clean Si₀.₅Ge₀.₅(001)-(2×1) surface, pseudomorphically strained to Si (−2.0% strain), reaction BH3(g) → BH2* + H* (dissociative adsorption; BH2 goes to the Ge atom and H to the Si atom) at the two atoms of one dimer (bare Si and bare Ge), A = 2.36 nm² per surface cell; rev-vdW-DF2//r²SCAN+rVV10 (remark: r2SCAN+rVV10 missed its lab check on barriers; one random arrangement of the alloy); transition-state energy relative to the adsorbed state: 0.14 eV; saddle-point energy relative to the separated reactants: -1.36 eV
alpha-quartz silica, substitutional sulfur impurity at the oxygen site paired with a substitutional gallium impurity at the silicon site, most stable geometry for each charge state; r2SCAN meta-GGA (remark: depends on the cell's size; not checked against measurements); pressure coefficient of the (+1/0) charge transition level with respect to the valence band edge: 156 meV/GPa; pressure coefficient of the depth of the (+1/0) charge transition level below the conduction band edge: -63 meV/GPa